r2SCAN+U predicts that NiMnO2(OH) [Cmc21] has an rms vibrational amplitude of Ni in the a direction at 298 K of 0.065 Å, a square root of the b-axis mean-square displacement of Ni at 298 K of 0.070 Å, a √⟨u_c²⟩ of Ni at 298 K of 0.062 Å, an rms vibrational amplitude of Mn in the a direction at 298 K of 0.056 Å, a square root of the b-axis mean-square displacement of Mn at 298 K of 0.061 Å and a √⟨u_c²⟩ of Mn at 298 K of 0.076 Å.
r2SCAN+rVV10 predicts that Ba4Te3Se [Pmmm] has an rms vibrational amplitude of Ba in the a direction at 298 K of 0.111 Å, a square root of the b-axis mean-square displacement of Ba at 298 K of 0.115 Å, a √⟨u_c²⟩ of Ba at 298 K of 0.111 Å, an rms vibrational amplitude of Te in the a direction at 298 K of 0.111 Å, a square root of the b-axis mean-square displacement of Te at 298 K of 0.110 Å and a √⟨u_c²⟩ of Te at 298 K of 0.111 Å.
r2SCAN meta-GGA predicts that CrBON [Pmc21] has an rms vibrational amplitude of O in the a direction at 298 K of 0.061 Å, a square root of the b-axis mean-square displacement of O at 298 K of 0.057 Å, a √⟨u_c²⟩ of O at 298 K of 0.067 Å, an rms vibrational amplitude of N in the a direction at 298 K of 0.058 Å, a square root of the b-axis mean-square displacement of N at 298 K of 0.054 Å and a √⟨u_c²⟩ of N at 298 K of 0.058 Å.
r2SCAN+U gives K2Zn4Mn2Si4O15 [Imm2] an rms vibrational amplitude of Mn in the a direction at 298 K of 0.080 Å, a square root of the b-axis mean-square displacement of Mn at 298 K of 0.092 Å, a √⟨u_c²⟩ of Mn at 298 K of 0.096 Å, an rms vibrational amplitude of Si in the a direction at 298 K of 0.076 Å, a square root of the b-axis mean-square displacement of Si at 298 K of 0.083 Å and a √⟨u_c²⟩ of Si at 298 K of 0.079 Å.
r2SCAN meta-GGA gives LuBi2O4Cl [P4/mmm] a √⟨u_c²⟩ of Cl at 298 K of 0.136 Å and a Cl RMS displacement ⊥ c at 298 K of 0.124 Å.
r2SCAN+rVV10 predicts that AlOCl [Pmmn] has an rms vibrational amplitude of Cl in the a direction at 298 K of 0.078 Å, a square root of the b-axis mean-square displacement of Cl at 298 K of 0.120 Å and a √⟨u_c²⟩ of Cl at 298 K of 0.094 Å.
r2SCAN+rVV10 predicts that Rb4La3YS8 (rubidium lanthanum yttrium sulfide) [R-3m] has a √⟨u_c²⟩ of S at 298 K of 0.102 Å and a S RMS displacement ⊥ c at 298 K of 0.098 Å.
r2SCAN meta-GGA predicts that LiSmEu2O4 (lithium samarium europium oxide) [Pnma] has an rms vibrational amplitude of Eu in the a direction at 298 K of 0.077 Å, a square root of the b-axis mean-square displacement of Eu at 298 K of 0.074 Å, a √⟨u_c²⟩ of Eu at 298 K of 0.087 Å, an rms vibrational amplitude of O in the a direction at 298 K of 0.086 Å, a square root of the b-axis mean-square displacement of O at 298 K of 0.082 Å and a √⟨u_c²⟩ of O at 298 K of 0.090 Å.
r2SCAN+rVV10 gives Sc2Se3 (scandium selenide) [R-3m] a √⟨u_c²⟩ of Sc at 298 K of 0.109 Å, a Sc RMS displacement ⊥ c at 298 K of 0.093 Å, a √⟨u_c²⟩ of Se at 298 K of 0.098 Å and a Se RMS displacement ⊥ c at 298 K of 0.093 Å.
r2SCAN meta-GGA gives YNi4Si (yttrium nickel silicide) [Cmmm] an rms vibrational amplitude of Y in the a direction at 298 K of 0.069 Å, a square root of the b-axis mean-square displacement of Y at 298 K of 0.073 Å, a √⟨u_c²⟩ of Y at 298 K of 0.084 Å, an rms vibrational amplitude of Ni in the a direction at 298 K of 0.077 Å, a square root of the b-axis mean-square displacement of Ni at 298 K of 0.076 Å and a √⟨u_c²⟩ of Ni at 298 K of 0.065 Å.
r2SCAN+U gives VO2 [C2/m] an rms vibrational amplitude of V in the a direction at 298 K of 0.061 Å, a square root of the b-axis mean-square displacement of V at 298 K of 0.060 Å, a √⟨u_c²⟩ of V at 298 K of 0.058 Å, an rms vibrational amplitude of O in the a direction at 298 K of 0.075 Å, a square root of the b-axis mean-square displacement of O at 298 K of 0.081 Å and a √⟨u_c²⟩ of O at 298 K of 0.080 Å.
r2SCAN meta-GGA predicts that Ba2CuO2Se [P4/mmm] has a √⟨u_c²⟩ of Se at 298 K of 0.112 Å and a Se RMS displacement ⊥ c at 298 K of 0.090 Å.
r2SCAN+U gives RbCr(SO4)2 [P-3] a √⟨u_c²⟩ of O at 298 K of 0.121 Å and an O RMS displacement ⊥ c at 298 K of 0.101 Å.
r2SCAN meta-GGA predicts that Sr3Cu2Zn2As4 (strontium copper zinc arsenide) [P-3m1] has a √⟨u_c²⟩ of As at 298 K of 0.094 Å and an As RMS displacement ⊥ c at 298 K of 0.082 Å.
r2SCAN meta-GGA predicts that ScTi2N3 [Immm] has an rms vibrational amplitude of Sc in the a direction at 298 K of 0.051 Å, a square root of the b-axis mean-square displacement of Sc at 298 K of 0.049 Å, a √⟨u_c²⟩ of Sc at 298 K of 0.054 Å, an rms vibrational amplitude of Ti in the a direction at 298 K of 0.058 Å, a square root of the b-axis mean-square displacement of Ti at 298 K of 0.062 Å and a √⟨u_c²⟩ of Ti at 298 K of 0.055 Å.
r2SCAN meta-GGA predicts that CaCo2As2 (calcium cobalt arsenide) [I4/mmm] has a √⟨u_c²⟩ of Ca at 298 K of 0.092 Å, a Ca RMS displacement ⊥ c at 298 K of 0.087 Å, a √⟨u_c²⟩ of Co at 298 K of 0.089 Å, a Co RMS displacement ⊥ c at 298 K of 0.074 Å, a √⟨u_c²⟩ of As at 298 K of 0.082 Å and an As RMS displacement ⊥ c at 298 K of 0.072 Å.
r2SCAN+rVV10 gives Sr4TeSe3 [P2/c] an rms vibrational amplitude of Se in the a direction at 298 K of 0.099 Å, a square root of the b-axis mean-square displacement of Se at 298 K of 0.099 Å and a √⟨u_c²⟩ of Se at 298 K of 0.099 Å.
r2SCAN+rVV10 gives Cu2SO4 [Fddd] an rms vibrational amplitude of Cu in the a direction at 298 K of 0.152 Å, a square root of the b-axis mean-square displacement of Cu at 298 K of 0.087 Å, a √⟨u_c²⟩ of Cu at 298 K of 0.148 Å, an rms vibrational amplitude of S in the a direction at 298 K of 0.103 Å, a square root of the b-axis mean-square displacement of S at 298 K of 0.068 Å and a √⟨u_c²⟩ of S at 298 K of 0.105 Å.
r2SCAN meta-GGA gives Sr3Ga2P4 (strontium gallium phosphide) [C2/c] an rms vibrational amplitude of P in the a direction at 298 K of 0.091 Å, a square root of the b-axis mean-square displacement of P at 298 K of 0.084 Å and a √⟨u_c²⟩ of P at 298 K of 0.101 Å.
r2SCAN meta-GGA gives RhNbO4 (rhodium niobium oxide) [P2/c] an rms vibrational amplitude of Rh in the a direction at 298 K of 0.056 Å, a square root of the b-axis mean-square displacement of Rh at 298 K of 0.054 Å, a √⟨u_c²⟩ of Rh at 298 K of 0.051 Å, an rms vibrational amplitude of Nb in the a direction at 298 K of 0.066 Å, a square root of the b-axis mean-square displacement of Nb at 298 K of 0.064 Å and a √⟨u_c²⟩ of Nb at 298 K of 0.059 Å.
r2SCAN+U gives CrHfNbO6 (chromium hafnium niobium oxide) [P42nm] a √⟨u_c²⟩ of Cr at 298 K of 0.052 Å, a Cr RMS displacement ⊥ c at 298 K of 0.057 Å, a √⟨u_c²⟩ of Hf at 298 K of 0.056 Å, a Hf RMS displacement ⊥ c at 298 K of 0.070 Å, a √⟨u_c²⟩ of Nb at 298 K of 0.055 Å and a Nb RMS displacement ⊥ c at 298 K of 0.066 Å.
r2SCAN meta-GGA gives Pt2Mo-type VNi2 [Immm] an rms vibrational amplitude of V in the a direction at 298 K of 0.076 Å, a square root of the b-axis mean-square displacement of V at 298 K of 0.062 Å, a √⟨u_c²⟩ of V at 298 K of 0.063 Å, an rms vibrational amplitude of Ni in the a direction at 298 K of 0.069 Å, a square root of the b-axis mean-square displacement of Ni at 298 K of 0.066 Å and a √⟨u_c²⟩ of Ni at 298 K of 0.065 Å.
r2SCAN+rVV10 gives MgZnSe2 [Pna21] an rms vibrational amplitude of Se in the a direction at 298 K of 0.108 Å, a square root of the b-axis mean-square displacement of Se at 298 K of 0.107 Å and a √⟨u_c²⟩ of Se at 298 K of 0.108 Å.
r2SCAN meta-GGA predicts that Ba3ZnO4 (barium zinc oxide) [R-3c] has a √⟨u_c²⟩ of Ba at 298 K of 0.095 Å, a Ba RMS displacement ⊥ c at 298 K of 0.093 Å, a √⟨u_c²⟩ of Zn at 298 K of 0.107 Å, a Zn RMS displacement ⊥ c at 298 K of 0.087 Å, a √⟨u_c²⟩ of O at 298 K of 0.130 Å and an O RMS displacement ⊥ c at 298 K of 0.102 Å.